First-principles data

When NiCr2Se3S [Cm] is calculated with DFT-r2SCAN, the density is 5.67 g/cm³, the energy above competing phases is 16 meV/atom and the cohesive energy is 3.89 eV/atom.
We ran DFT-r2SCAN on the hafnium zirconium oxide HfZrO4 [No. 88] and found that its density is 8.25 g/cm³, its energy above competing phases is 38 meV/atom and its cohesive energy is 7.64 eV/atom.
When NaLaMgH6 [P3] is calculated with r2SCAN+rVV10, the density is 3.26 g/cm³ and the energy above competing phases is 25 meV/atom.
When Ca2NF [No. 141] is calculated with r2SCAN+rVV10, the density is 3.12 g/cm³, the energy above competing phases is -81 meV/atom and the cohesive energy is 4.85 eV/atom.
We ran r2SCAN+D4 on ScOAt [Pmmn] and found that its density is 6.17 g/cm³ and its energy above competing phases is 37 meV/atom.
We ran DFT-HSE06 on ThAg2As2 [P63/mmc] and found that its density is 8.66 g/cm³ and its energy above competing phases is 114 meV/atom.
We ran DFT-PBEsol on RaGaAl [P-6m2] and found that its density is 5.88 g/cm³ and its states at Fermi level is 0.68 per eV per atom.
When Cd3O(OH)4 [P-3m1] is calculated with r2SCAN+rVV10, the density is 5.59 g/cm³, the energy above competing phases is 22 meV/atom and the cohesive energy is 3.49 eV/atom.
When the manganese bromide MnBr3 [No. 144] is calculated with r2SCAN+rVV10, the density is 4.59 g/cm³, the energy above competing phases is 52 meV/atom and the cohesive energy is 2.87 eV/atom.
When Tl4Sn3O8 [P-3m1] is calculated with DFT-r2SCAN, the density is 6.87 g/cm³, the energy above competing phases is 19 meV/atom and the cohesive energy is 4.11 eV/atom.
We ran r2SCAN+rVV10 on the thallium chromium tin sulfide TlCrSnS4 [No. 10] and found that its density is 5.01 g/cm³, its energy above competing phases is -10 meV/atom and its cohesive energy is 3.86 eV/atom.
When RbBi3O4Cl2 [No. 123] is calculated with r2SCAN+rVV10, the density is 7.17 g/cm³, the energy above competing phases is 0 meV/atom and the cohesive energy is 3.84 eV/atom.